DFT results

Q: What does PBE give for In3Al2P2Sb3 [Imm2] (at the lattice parameters of In3Al2As2Sb3)?
A: The mean distance to the nearest neighbour is 2.675 Å and the mean distance from the P site to its 4 nearest neighbours is 2.634 Å.

Task: estimate the r²SCAN+D3(BJ) result for InGa5S6 [Cm] (at the lattice parameters of InGa5Se6).
Answer: mean distance to the nearest neighbour 2.397 Å and mean distance from the S site to its 3 nearest neighbours 2.416 Å

Q: What does PBE give for Ga2AsSb [P3m1] (at the lattice parameters of Al2AsSb)?
A: The mean distance to the nearest neighbour is 2.546 Å and the mean distance from the Ga site to its 4 nearest neighbours is 2.591 Å.

Q: What does PBE give for Ga4PAsSb2 [R3m] (at the lattice parameters of Al4PAsSb2)?
A: The mean distance to the nearest neighbour is 2.515 Å and the mean distance from the Ga site to its 4 nearest neighbours is 2.570 Å.